Computed values

compound, symmetry, case, theory, total magnetic moment per cell [μ_B], largest atomic spin magnetic moment [μ_B]
Ga3AsN2, Cmc2_1, "neutral vacancy on the Ga sublattice (VGa) (3-fold site), 36-site supercell", DFT (LDA), 1, 0.137